Task: estimate the RPBE ΔSCF on r2SCAN+rVV10 geometries result for a surface Mo atom (bonded to 2 O and 10 Mo, and to N of the adsorbate; 1.0 Å below the adsorbate-free surface's top heavy atom) beside the adsorbed product of the step SiMe3(NMe2) → SiMe3* + NMe2* on Mo(110), with half a layer of O in threefold hollows (2×1) (coverage 0.89 per nm²) (remark: its lab check passed, but had no case like this; the product may have lower forms).
Answer: Mo 3d5/2 BE (vs. EF, one-point calibration to experiment) 228.26 eV and ΔBE(Mo 3d5/2) vs. the substrate peak 0.37 eV